According to LAK ΔSCF on r2SCAN geometries, an O atom (neighbours Ga at 1.82 Å (which has 3 O), Ga at 1.82 Å (5 O), In at 2.54 Å (6 O); 2.67 Å from the defect) at an O vacancy holding one H (charge -1; as H on metal; the missing O was bonded to 1 In and 2 Ga; nearest metals Ga at 1.7 Å, Ga at 1.8 Å, In at 2.5 Å, Ga at 3.4 Å and Zn at 3.4 Å) in amorphous InGaZnO4 generated with a cooling rate of 270 K/ps (remark: not checked against measurements; a learned potential made the glass; metals trap two of the electrons, and in HSE06 such forms are almost never as stable as charge +1; includes a lasting rearrangement of the glass; without the cell's charged background, about 0.2 eV higher per unit of positive charge) has a core-level O 1s binding-energy shift (relative to its element's mean in the defect-free film) of -0.22 eV.